Calculated properties

| compound | case | method | distance from the Bi solute to the nearest Mo atom [Å] | Bader charge of the Bi solute [e] | atomic volume of the Bi solute (Voronoi) [Å3] |
|---|---|---|---|---|---|
| Bi at the Σ5 (001) twist grain boundary in bcc Mo | most stable site, one solute atom per 0.99 nm² | r2SCAN | 2.78 | -0.30 | 18.8 |